Simulation summary

Q: What does r²SCAN give for CdGaAsSe (space group R3m) (at the lattice parameters of CdGaAsS) (remark: without LO-TO splitting)?
A: The highest zone-center phonon is 268 cm⁻¹.

Task: estimate the HSE06 result for ReAlSn (space group I4mm).
Answer: volume 16.2 Å³ per atom

Q: What does GGA-PBEsol give for Pt5AlSn (space group P4/mmm) (remark: without LO-TO splitting)?
A: The highest zone-center phonon is 240 cm⁻¹.

Q: What does PET-OMat-S (machine-learned potential) give for NaFeI4 (space group I-4)?
A: The formation energy is -0.67 eV per atom.